formula  space group  method  result
hexagonal Al3Ga2Mg3Zn  P-62m  WC  density of states within about 0.2 eV of the Fermi level 0.319 states/eV per atom
PdSiGe  Pmn21  OFR2  density of states within about 0.2 eV of the Fermi level 0.345 states/eV per atom
orthorhombic AgCuY2  Amm2  PBEsol  density of states within about 0.2 eV of the Fermi level 0.879 states/eV per atom; mean Fermi velocity 3.173 10⁵ m/s; shear modulus (Hill average) 14.58 GPa; Young's modulus (Hill average) 40.98 GPa; Poisson's ratio (Hill average) 0.405; longitudinal speed of sound in a polycrystal 3.757 km/s
hexagonal Hf2N4NbZr  P-6m2  r2SCAN+D3(BJ)-ATM+SOC  density of states within about 0.2 eV of the Fermi level 0.353 states/eV per atom